Computed values

Q: What does GW (G0W0 from PBE) give for 3C-silicon carbide (F4̄3m, No. 216)?
A: The calculated E_g is 2.1 eV.
When it is measured, the band gap is 2.2 eV (3C, 298 K).

Q: What does LDA give for h-boron nitride (P6₃/mmc, No. 194)?
A: The calculated E_g is 3.4 eV.
Experimentally, BN (P63/mmc) has a band gap of 6.4 eV (hexagonal, approximate).